| Compound | System | Method | Shortest bond length from Nb to the ligand's carboxyl O [Å] | Longest bond length from Nb to the ligand's carboxyl O [Å] | Bond length from Nb to oxo [Å] | Bond length from Nb to hydroxide [Å] | Shortest bond length from Nb to water [Å] | Longest bond length from Nb to water [Å] |
|---|---|---|---|---|---|---|---|---|
| aqueous [NbO(C3H2O4)(OH)(H2O)2] complex | distorted octahedral, singlet, ligand bound by 2 carboxyl O; ligand, in any protonation state: malonate | B3LYP-D4/C-PCM with no outer waters | 2.008 | 2.073 | 1.721 | 1.930 | 2.193 | 2.369 |